crystal	space group	case	method	remark	ΔHf [eV per atom]	experimental value
wolframite-type iron vanadate	P2/c, No. 13	-	DFT (PBEsol)	not the ground state	-1.9	FeVO4 (P-1): formation enthalpy -277.72 kcal/mol (298 K)
RuNi4	I4/m, No. 87	-	r2SCAN+rVV10	-	0.1	-
B4P2AsSb	R3m, No. 160	-	PET-OMat-S (machine-learned potential)	-	0.0	-
Ni2BiSbAsP	P2_1, No. 4	-	PET-OMat-S (machine-learned potential)	-	-0.1	-
PdCu8	I4/mmm	-	optB86b-vdW	doubtful: it includes the strain energy of another functional's geometry	0.0	-
RbKCdO2	I4mm, No. 107	-	WC	doubtful: it includes the strain energy of another functional's geometry	-1.2	-
Ti5V3C2N2	Cm, No. 8	-	r2SCAN+rVV10	-	-1.0	-
Sr8Te3SeH8	C2/m	-	DFT (PBEsol)	doubtful: it relaxed to a cell whose proportions differ from the given one's by over 8%	-1.1	-
LiFeAl2O6	C2/m, No. 12	-	HSE06 hybrid DFT	not the ground state	-2.2	-
CdHgZn3Te5	R3m, No. 160	-	BEEF-vdW	doubtful: it includes the strain energy of another functional's geometry	-0.4	-
Ag2InAsSe4	Aem2	-	DFT (PBEsol)	-	-0.2	-
LaPtSi2	Cmcm	-	rev-vdW-DF2	doubtful: it includes the strain energy of another functional's geometry	-1.0	-
Hf7TiMo2Ir6	C2, No. 5	-	DFT (PBEsol)	-	-0.8	-
MgNiSi	Pnma, No. 62	-	MS-B86bl	doubtful: it includes the strain energy of another functional's geometry	-0.4	-
KYTe4	P4/nbm	-	MS2	doubtful: it includes the strain energy of another functional's geometry	-1.0	-
LaCu2SnSb	P4/nmm	-	BEEF-vdW	doubtful: it includes the strain energy of another functional's geometry	-0.5	-
Nb2VGe6	C222, No. 21	-	WC	doubtful: it includes the strain energy of another functional's geometry	-0.4	-
LuScS2Br2	Pmm2, No. 25	freestanding sheet, 1L	r2SCAN meta-GGA	doubtful: it includes the strain energy of another functional's geometry	-2.2	-
PtAu4Ag4	I4/mmm, No. 139	-	HSE06 hybrid DFT	doubtful: it includes the strain energy of another functional's geometry	-0.1	-
Ag3TeS3F	R3m, No. 160	-	DFT (PBEsol)	-	-0.3	-
HfZrVTe4Se2	P1	-	r2SCAN+D3(BJ)	-	-1.0	-
TaNbWRu	F-43m, No. 216	-	HSE06 hybrid DFT	doubtful: it includes the strain energy of another functional's geometry	-0.3	-
Ag9Cu	C2/m, No. 12	-	PET-OMAD-S (machine-learned potential)	-	0.0	-
Ta3W3C2N4	P3m1, No. 156	-	HSE06 hybrid DFT	-	-0.7	-